Computed values

r²SCAN run on GaAlP2 in No. 11, (001) facet, 6.4 Å film finished: surface energy = 0.73 J/m²
HSE06 run on La2YRhPd2Sn3 in No. 38 (remark: doubtful: it includes the strain energy of another functional's geometry) finished: formation energy = -1.11 eV per atom
r²SCAN run on La2RuPd in Fm-3m, (110) surface, 10.1 Å film finished: density of states within about 0.2 eV of the Fermi level = 0.595 states/eV per atom
SG4 run on InNiSb in No. 216, (110) facet, 6.6 Å film finished: density of states within about 0.2 eV of the Fermi level = 0.653 states/eV per atom
r²SCAN run on CoNiGe in No. 189, (10-10) facet, 11.4 Å film finished: work function = 4.65 eV
PBEsol run on Ti2ZnN in P63/mmc, Co substituting for Zn, 1 in 8 finished: substitution energy = 1.02 eV
r²SCAN run on LuAgTe2 in No. 113, (100) facet, 10.3 Å film finished: surface energy = 0.47 J/m²
rVV10 run on Re2SeTe3 in P-1, sheet, 1 layer finished: hole mass (harmonic mean over directions) = 0.937 m_e
r2SCAN+rVV10 run on MnAs2F12 in No. 2 (remark: doubtful) finished: hole mass (harmonic mean over directions) = 6.554 m_e
r2SCAN+D3(BJ) run on SrZrSe3 (strontium zirconium selenide) in No. 62, As dopant on a Se site (As_Se) (next to 3 Zr), 1 in 24 (remark: doubtful) finished: theoretical widest gap near the Fermi level = 0.272 eV
HSE06 run on CdS (cadmium sulphide) in No. 160, (11-20) facet, 6.2 Å film finished: surface energy = 0.41 J/m²
r²SCAN run on Sc2Ag3 in I4/mmm finished: elastic constant C33 = 127.0 GPa, elastic constant C44 = 44.97 GPa, Poisson's ratio (Hill average) = 0.348
mBEEF run on Ca2Mg3Zn in No. 166, Sn dopant on a Zn site (Sn_Zn), 1 in 4 (remark: doubtful: it includes the strain energy of another functional's geometry) finished: substitution energy = -1.06 eV
HSE06 run on Sc2Co3Al in No. 166, Cd dopant on an Al site (Cd_Al), 1 in 4 finished: spin polarisation near the Fermi level = -2.22 %, net spin moment of the cell = 17.54 μB, largest spin moment on one atom = 1.948 μB
PBEsol run on NaCl-type yttrium bismuthide finished: volume = 30.3 Å³ per atom
r²SCAN run on In3Al2N5 in No. 44, neutral missing In atom (v_In) (site 2 of 2), 30-atom cell finished: mean outward shift of the defect site's first shell of neighbours = 0.139 Å, largest shift of a host atom = 0.294 Å